Calculations on Si-site Ba (Ba_Si) in 4H-SiC (4H polytype, quasi-cubic (k) Si site, charge -2) with r2SCAN yield an on-site force constant of Ba (softest direction) of 17.6 eV/Å², an on-site force constant of Ba (intermediate direction) of 17.6 eV/Å² and an on-site force constant of Ba (stiffest direction) of 20.0 eV/Å².